First-principles data

1. GePtS2Se2 in Imm2: DFT (PBEsol) lowest optical phonon at the zone centre (negative if imaginary) 77.24 cm⁻¹, mean lattice thermal conductivity at 300 K 10.44 W/(m K), mean lattice thermal conductivity at 300 K with a single isotope of each element 10.67 W/(m K)
2. Hg2Zn2Se3Te in Cm, biaxially strained by +2.4% in the (001) plane: BEEF-vdW (remark: without LO-TO splitting) top optical phonon 184 cm⁻¹
3. CdZn3S2Se2 in P3m1: AM05+U computed smallest direct gap 1.590 eV
4. BaRhCoP2 in I-4m2, using the BaRhCoAs2 cell parameters: DFT (PBEsol) density of states within about 0.2 eV of the Fermi level 0.763 states/eV per atom, spin polarisation near the Fermi level 22.63 %, largest spin moment on one atom 0.490 μB
5. WMoO4 in R3m: GW (G0W0@HSE06) computed band gap 1.16 eV
6. Sc2Ru3Sn in P-3m1: PET-OMat-S (machine-learned potential) volume 16.6 Å³ per atom
7. Sr4CdAg3In4 in Pm: DFT (PBEsol) energy of formation -0.42 eV per atom
8. AgTe2 in C2/c: r2SCAN meta-GGA volume 27.2 Å³ per atom
9. HfSeH2 in Pmn21: MACE-MPA-0 (machine-learned potential) lowest optical phonon at the zone centre (negative if imaginary) 67.34 cm⁻¹
10. LaGa3Al in I4mm: DFT (PBEsol) bulk modulus 73 GPa
11. Ba3Au2Hg2As4 in P-3m1: DFT (PBEsol) shear modulus (Hill average) 22.91 GPa, Young's modulus (Hill average) 60.46 GPa, elastic constant C11 116.0 GPa, elastic constant C12 44.99 GPa, elastic constant C13 29.73 GPa, elastic constant C33 76.09 GPa
12. MgHgS2 in R-3m: SevenNet-0 (machine-learned potential) elastic constant C11 49.24 GPa, elastic constant C12 20.65 GPa, elastic constant C13 35.20 GPa, elastic constant C33 179.8 GPa, elastic constant C44 0.55 GPa